Computed values

Within PBEsol on HSE06 geometries, a complex of an interstitial H atom and a substitutional Y impurity at the Zr site (H_i–Y_Zr) in HZO in Pc, No. 7 (polar orthorhombic phase, Hf and Zr in alternate (001) planes, charge +1, spin 1/2, about C1 symmetry, nucleus: Y with 8 O at 2.14 to 3.02 Å and 1 H at 2.74 Å, part of the defect, 2.4 Å from the atom with the most spin) (remark: a lower, rearranged state exists; the isotropic part lacks core polarization) is found to have an A_iso(⁸⁹Y) of 0.85 MHz and a ⁸⁹Y dipolar hyperfine coupling constant T (A∥ = A_iso + 2T) of -0.54 MHz.
Si on Y's site in cubic Y2O3 in Ia-3 (charge +2, spin 1/2, on the Y site with 6 O at a mean 2.28 Å, about C1 symmetry, nucleus: Y with 6 O at 2.19 to 2.43 Å, 2.31 Å from the atom with the most spin) was studied in PBEsol on HSE06 geometries (remark: the isotropic part lacks core polarization), where its A_iso(⁸⁹Y) equals 3.59 MHz and its ⁸⁹Y dipolar hyperfine coupling constant T (A∥ = A_iso + 2T) equals 0.12 MHz.
Within r2SCAN on HSE06 geometries, a complex of a substitutional Y impurity at the Ti site and a substitutional Y impurity at the Ti site (Y_Ti–Y_Ti) in anatase titania (charge -1, spin 1/2, about C1 symmetry, nucleus: Y with 6 O at 2.10 to 2.28 Å, part of the defect, 4.64 Å from the atom with the most spin) (remark: the isotropic part lacks core polarization) is found to have an A_iso(⁸⁹Y) of 0.29 MHz and a ⁸⁹Y dipolar hyperfine coupling constant T (A∥ = A_iso + 2T) of -0.02 MHz.
Within PBEsol on HSE06 geometries, a complex of a substitutional Zr impurity at the Al site and a substitutional Y impurity at the Al site (Zr_Al–Y_Al) in corundum (aluminum oxide) (charge 0, spin 1/2, about C3 symmetry, nucleus: Y with 6 O at 2.08 to 2.28 Å, part of the defect, 2.86 Å from the atom with the most spin) (remark: hardly checked against measurements for such a metal; the isotropic part lacks core polarization) is found to have an A_iso(⁸⁹Y) of -11.3 MHz and a ⁸⁹Y dipolar hyperfine coupling constant T (A∥ = A_iso + 2T) of -1.29 MHz.
Within DD-PBE0 on HSE06 geometries, a complex of a substitutional Y impurity at the Hf site and a substitutional F impurity at the O site (Y_Hf–F_O) in monoclinic hafnia (charge -1, spin 1/2, on the O site with 3 Hf at a mean 2.08 Å, about C1 symmetry, nucleus: Y with 6 O at 2.15 to 2.33 Å and 1 F at 2.24 Å, part of the defect, 4.22 Å from the atom with the most spin) (remark: hardly checked against measurements for such a metal; the isotropic part lacks core polarization) is found to have an A_iso(⁸⁹Y) of 0.05 MHz and a ⁸⁹Y dipolar hyperfine coupling constant T (A∥ = A_iso + 2T) of 0.02 MHz.
A complex of a substitutional Y impurity at the Zr site and a substitutional Nb impurity at the Zr site (Y_Zr–Nb_Zr) in m-zirconium dioxide (charge +1, spin 1/2, about C1 symmetry, nucleus: Y with 7 O at 2.18 to 2.36 Å, part of the defect, 2.36 Å from the atom with the most spin) was studied in r2SCAN on HSE06 geometries (remark: the isotropic part lacks core polarization), where its A_iso(⁸⁹Y) equals 3.35 MHz and its ⁸⁹Y dipolar hyperfine coupling constant T (A∥ = A_iso + 2T) equals 0.13 MHz.
Within PBEsol on HSE06 geometries, a complex of a substitutional Y impurity at the Ge site and a substitutional Y impurity at the Ge site (Y_Ge–Y_Ge) in alpha-quartz germania in P3121, No. 152 (charge -1, spin 1/2, about C1 symmetry, nucleus: Y with 7 O at 2.09 to 3.01 Å, part of the defect, 4.74 Å from the atom with the most spin) (remark: this charge is never the stable one; the isotropic part lacks core polarization) is found to have an A_iso(⁸⁹Y) of -1.98 MHz and a ⁸⁹Y dipolar hyperfine coupling constant T (A∥ = A_iso + 2T) of -0.71 MHz.